Calculated properties

Crystal, Space group, System, Functional, Remark, Result
yttrium pentaphosphide, "P21/m, monoclinic", "ε_[010] = -0.8%, uniaxial", MACE-MPA-0 (machine-learned potential), without LO-TO splitting, ω_max(Γ) 370 1/cm
LaIrC2 (lanthanum iridium carbide), "Cmcm, orthorhombic", -, DFT (PBEsol), -, bulk modulus K 183 GPa
CsCoS2 (cesium cobalt sulfide), "Immm, orthorhombic", -, BEEF-vdW, doubtful: it includes the strain energy of another functional's geometry, E_form -0.73 eV atom⁻¹
ordered Hf0.5Zr0.5O2, "I-4m2, tetragonal", at a pressure of 5 GPa, DFT (PBEsol), without LO-TO splitting, ω_max(Γ) 664 1/cm
CsNaHgS2 (cesium sodium mercury sulfide), "I-4m2, tetragonal", -, DFT (PBEsol), -, E_form -0.84 eV atom⁻¹
B3As2Sb, "P3m1, trigonal", -, DFT (r2SCAN), -, "calculated direct gap E_g,dir 1.714 eV"
RbKPtH2 (rubidium potassium platinum hydride), "R3m, rhombohedral", -, DFT (PBEsol), -, C33 26.71 GPa; C44 5.64 GPa; Poisson's ratio (Hill) 0.325; polycrystalline P-wave velocity 2.376 km/s; polycrystalline shear wave velocity 1.210 km/s; Debye temperature from elastic wave velocities 136.2 K
Na2TiTeO6, "R3, rhombohedral", -1.6% equibiaxial strain in (0001), DFT (r2SCAN), -, average volume per atom 12.1 Å³ per atom
PdNiP (palladium nickel phosphide), "P-62m, hexagonal", -, DFT (PBEsol), -, E_form -0.54 eV atom⁻¹
Mo-Al-Ni compound Mo3AlNi2, "P3m1, trigonal", -, hybrid DFT (HSE06), -, density of states N(E) averaged over approximately E_F ± 0.2 eV 0.579 states/eV per atom
NaMoIn2F6 (sodium molybdenum indium fluoride), "Fm-3m, cubic", -, hybrid DFT (HSE06), -, min. optical phonon freq. at Γ (imag. as negative) -37.64 1/cm
Mo2Si (molybdenum silicide), "I4/mmm, tetragonal", -, DFT (r2SCAN), -, density of states N(E) averaged over approximately E_F ± 0.2 eV 0.599 states/eV per atom; average band velocity magnitude at E_F 4.454 10⁵ m/s; Drude plasma energy ħω_p averaged over directions 5.207 eV; intraband plasma energy for polarisation parallel to the basal plane 5.141 eV; free-carrier plasma energy in the c direction 5.337 eV; direction-averaged resistivity scaling figure of merit (ρ_0λ) 9.769 10⁻¹⁶ Ω m²
Ta-Ni-Pt compound Ta6Ni3Pt, "Amm2, orthorhombic", -, PET-OMat-S (machine-learned potential), -, E_form -0.25 eV atom⁻¹
ordered SnSi1.5Ge0.5C2, "P3m1, trigonal", "ε_[11-20] = -0.5%, uniaxial", DFT (r2SCAN), without LO-TO splitting, ω_max(Γ) 820 1/cm
tantalum carbide, "Cmcm, orthorhombic", -, hybrid DFT (HSE06), -, density of states N(E) averaged over approximately E_F ± 0.2 eV 0.213 states/eV per atom; average band velocity magnitude at E_F 8.938 10⁵ m/s
W-Ir-Ni compound W6IrNi, "Pm-3, cubic", -, DFT (r2SCAN), -, density of states N(E) averaged over approximately E_F ± 0.2 eV 1.131 states/eV per atom
aluminum arsenide, "P42/mnm, tetragonal", "ε_[110] = -3.6%, uniaxial", PET-OMat-S (machine-learned potential), -, elastic strain energy 6.866 meV/atom; uniaxial normal stress (compression negative) -2.327 GPa
ordered Mg0.25Cd0.5Zn0.25S, "R3m, rhombohedral", -, hybrid DFT (HSE06), -, calculated band-gap energy 2.56 eV
Nb-Ru-Ni compound NbRu2Ni, "P4/mmm, tetragonal", -, DFT (PBEsol), -, density of states N(E) averaged over approximately E_F ± 0.2 eV 0.840 states/eV per atom; average band velocity magnitude at E_F 4.254 10⁵ m/s; G_H 137.1 GPa; Young's modulus E in the Hill approximation 352.9 GPa; C11 413.9 GPa; C12 186.9 GPa
Ta5Mo3, Im-3m, -, MACE-MPA-0 (machine-learned potential), -, polycrystalline P-wave velocity 4.771 km/s; polycrystalline shear wave velocity 2.052 km/s; Debye temperature from elastic wave velocities 267.6 K
Ca2Y2AgAuTe6, "Amm2, orthorhombic", -2% equibiaxial strain in (001), PET-OMat-S+D3(BJ) (machine-learned potential), -, elastic strain energy 5.325 meV/atom; average in-plane stress (tensile positive) -1.552 GPa
Al5As3Sb2, Imm2, +1% biaxial strain in the (001) plane, PET-MAD-S 1.6 (machine-learned potential), -, average volume per atom 25.7 Å³ per atom
ordered ReSTe0.75Se0.25, "R3m, rhombohedral", +1% equibiaxial strain in (0001), PET-OMat-S (machine-learned potential), -, elastic strain energy 2.270 meV/atom; average in-plane stress (tensile positive) 1.665 GPa
AuZnGe (gold zinc germanide), "F-43m, cubic", -, AM05, -, bulk modulus K 99 GPa